First-principles data

[PBE+D3(BJ)] monoclinic InSe, +0.75% uniaxial deformation along [010]: longest Se–neighbour distance in the first coordination sphere = 2.729 angstrom, ⟨ε_⊥⟩ = -0.308 %
[PBEsol] Pb₄SSe₂Te in Cm, biaxial ε_∥ = -1.5%, (100) plane: longest Se–neighbour distance in the first coordination sphere = 3.085 angstrom, out-of-plane strain normal to (100) = 1.663 %